First-principles data

PBEsol run on NaFeSn2O6 in No. 15, +0.8% equibiaxial strain in (001) (remark: not the ground state) finished: maximum site-projected spin moment = 3.979 Bohr magnetons, E_strained − E_unstrained = 0.374 meV/atom, average in-plane stress (σxx + σyy)/2 (tensile > 0) = 0.720 GPa
HSE06 run on GdGa2AlO6 in No. 146 finished: maximum site-projected spin moment = 6.844 Bohr magnetons
r2SCAN run on Mn2BiSb3O8 in Ama2 finished: maximum site-projected spin moment = 4.510 Bohr magnetons
AM05 run on R-phase BiFeO3 finished: maximum site-projected spin moment = 3.490 Bohr magnetons; vs lab value: ordered moment 3.75 μB (R3c, for Fe)
PBE+U run on NaCoHf2F11 in No. 12 finished: maximum site-projected spin moment = 2.820 Bohr magnetons
PBE+U run on rutile NiF2 in P42/mnm finished: maximum site-projected spin moment = 1.790 Bohr magnetons; vs lab value: ordered moment 2 μB (rutile, for Ni)
HSE06 run on VSeTe, two-dimensional (2D) nanosheet, lattice parameters set to MoSeTe values finished: maximum site-projected spin moment = 1.353 Bohr magnetons
PBE run on Ni2Cu2N in No. 123, uniaxial strain ∥ [110]: +0.8% finished: maximum site-projected spin moment = 0.266 Bohr magnetons
PBE run on Cs2Fe3ZrF12 in No. 166 (remark: doubtful) finished: maximum site-projected spin moment = 3.561 Bohr magnetons
PBE run on NiPt6Si in P4/mmm (remark: doubtful) finished: maximum site-projected spin moment = 0.612 Bohr magnetons
PBE+U run on MnCrFeO4 in No. 74 finished: maximum site-projected spin moment = 4.520 Bohr magnetons
rev-vdW-DF2 run on HfZr2VS8 in P3m1 finished: maximum site-projected spin moment = 1.150 Bohr magnetons
HSE03 run on LaFeS3 in No. 221 finished: maximum site-projected spin moment = 3.806 Bohr magnetons
vdW-DF run on MgVO3 in Cmcm finished: maximum site-projected spin moment = 0.983 Bohr magnetons
PBE run on BiMnO3 in No. 99 finished: maximum site-projected spin moment = 3.621 Bohr magnetons; vs lab value: BiMnO3 (monoclinic perovskite, C2): ordered moment 3.2 μB (for Mn, 20 K, neutron powder diffraction)
PBE run on Sb2FeGaO6 in R3, -3% biaxial strain in the (0001) plane finished: maximum site-projected spin moment = 4.102 Bohr magnetons